crystal; system; theory; result
bare m-ZrO2(-111) with adsorbed Mo(CO)6; coverage 0.75 per nm², intact; r²SCAN+rVV10; "net Bader charge on the adsorbate -0.20 e; vacuum level shift on adsorption 0.55 eV"
NCCN on the (211) surface of rhodium; -; rev-vdW-DF2; "net Bader charge on the adsorbate -1.02 e; work function change on adsorption (one adsorbate per 1.07 nm²) 0.24 eV; highest harmonic wavenumber of the adsorbate 1506 cm-1"
single-atom O adsorbate on the Mo(110) facet; -; rev-vdW-DF2; "net Bader charge on the adsorbate -1.08 e; work function change on adsorption (one adsorbate per 1.12 nm²) 0.03 eV; highest harmonic wavenumber of the adsorbate 484 cm-1"
O2 adsorbed on bare TiN(100); coverage 0.86 per nm², intact; r²SCAN+rVV10; "net Bader charge on the adsorbate -1.11 e; work function change on adsorption 0.81 eV; magnitude of the adsorbate's Hirshfeld spin moment 0.00 μB"